Simulation summary

Compound; Symmetry; System; Theory; Remark; Result
ferroelectric lithium tantalate; -; magnesium interstitial defect (Mgᵢ); r2SCAN with HSE06 band edges; "a lower state may be missing; the guest may have taken a host atom's site; such peaks were too low in GaN"; vertical emission energy for radiative hole capture by the +1 state 4.11 eV
hafnium silicate; #141; gallium at the silicon position (Ga_Si); r2SCAN with HSE06 band edges + a polaron self-interaction correction; "a charge may not be stable; such peaks were too low in GaN; this method missed its lab check on levels"; free-to-bound emission peak (radiative electron capture, initial q = 0) 4.82 eV
3C-silicon carbide; -; cadmium at the carbon position (Cd_C); r2SCAN with HSE06 band edges; "a lower state may be missing; an unsure finite-size correction; such peaks were too low in GaN"; vertical emission energy for radiative hole capture by the +2 state 0.94 eV
sinoite (disilicon dinitride oxide); -; titanium interstitial defect (Tiᵢ); r2SCAN with HSE06 band edges; "a lower state may be missing; an unsure finite-size correction; such peaks were too low in GaN"; vertical emission energy for radiative hole capture by the +1 state 2.88 eV
monoclinic zirconia; -; gold interstitial defect (Auᵢ); r2SCAN with HSE06 band edges; "a lower state may be missing; the carriers may be the host's own; an unsure finite-size correction; such peaks were too low in GaN"; free-to-bound emission peak (radiative electron capture, initial q = +3) 1.74 eV
2H-molybdenum diselenide; -; hydrogen interstitial defect (Hᵢ); r2SCAN+rVV10 with HSE06 band edges; "such peaks were too low in GaN; not checked against measurements"; vertical emission energy for radiative hole capture by the 0 state 0.92 eV
rutile magnesium fluoride; -; chlorine interstitial defect (Clᵢ); r2SCAN with HSE06 band edges; "a lower state may be missing; such peaks were too low in GaN"; free-to-bound emission peak (radiative electron capture, initial q = 0) 2.95 eV
HZO; #2; nitrogen at the oxygen position (N_O), ordered alloy, Wyckoff position 2i with 1 Hf, 2 Zr and 1 O neighbors at an average distance of 2.20 Å; r2SCAN with HSE06 band edges; "such peaks were too low in GaN; this method missed its lab check on levels"; free-to-bound emission peak (radiative electron capture, initial q = 0) 2.16 eV